First-principles data

Formula; Space group; Functional; Result; measured
Eu₂SiO₃S; C2/m, monoclinic; r²SCAN+rVV10; "density 6.30 g/cm³; energy above competing phases 112 meV/atom; cohesive energy 5.95 eV/atom"; -
Ti₂NiP₂; Cmc2₁, orthorhombic; DFT (r2SCAN); "density 5.13 g/cm³; energy above competing phases 158 meV/atom; cohesive energy 5.20 eV/atom; states at Fermi level 0.64 per eV per atom"; -
KRh₂Te₂; I4/mmm, tetragonal; DFT (r2SCAN); "density 6.59 g/cm³; cohesive energy 3.78 eV/atom; states at Fermi level 0.75 per eV per atom"; -
NbCo2Zn; I4/mmm; DFT (r2SCAN); "density 8.83 g/cm³; energy above competing phases -63 meV/atom; cohesive energy 4.52 eV/atom; states at Fermi level 0.30 per eV per atom"; -
Gd₄CN₂Cl₂; P3̄m1, trigonal; r²SCAN+rVV10; "density 7.18 g/cm³; energy above competing phases 56 meV/atom; cohesive energy 5.88 eV/atom; states at Fermi level 0.09 per eV per atom"; -
K₃O(NO₂); I4cm, tetragonal; DFT (r2SCAN); "density 2.24 g/cm³; energy above competing phases 22 meV/atom; cohesive energy 3.34 eV/atom"; -
ZnMn₄S₅; Imm2, orthorhombic; DFT (r2SCAN); "density 3.53 g/cm³; cohesive energy 4.00 eV/atom"; -
Sr₃FeOsO₇; I4mm, tetragonal; r²SCAN+U; density 6.46 g/cm³; -
KAuO2; C2/m; r²SCAN+rVV10; "density 6.88 g/cm³; cohesive energy 3.53 eV/atom"; KAuO2 (Pmmm): density 7.06 g/cm³ (X-ray powder diffraction)
ordered Fe₂Ga₀.₇₅Al₀.₂₅; Imm2, orthorhombic; DFT (r2SCAN); "density 7.57 g/cm³; cohesive energy 4.23 eV/atom; states at Fermi level 0.464 per eV per atom"; -
Ta₃W₂C₄; P3̄m1, trigonal; DFT (r2SCAN); "density 15.27 g/cm³; energy above competing phases 67 meV/atom; cohesive energy 8.24 eV/atom; states at Fermi level 0.36 per eV per atom"; -
CoPtI6; R-3; r²SCAN+U+rVV10; "density 6.63 g/cm³; energy above competing phases 99 meV/atom"; -